{"compound": "monoclinic Fe₅Ni₂", "space_group": "C2/m", "system": "(100) slab, t_film = 4.1 Å", "method": "PBEsol", "average nearest-neighbor distance ⟨dNN⟩ [angstrom]": 2.364, "slab thickness between the outermost nuclei [angstrom]": 3.033, "shortest interatomic contact [angstrom]": 2.303}
{"compound": "hexagonal WSeTe", "space_group": "P6₃mc", "system": "two-dimensional structure, 2-layer-thick film", "method": "PBE+D3(BJ)", "average nearest-neighbor distance ⟨dNN⟩ [angstrom]": 2.603, "out-of-plane distance between the outermost atoms [angstrom]": 10.15, "average interlayer spacing [angstrom]": 6.633}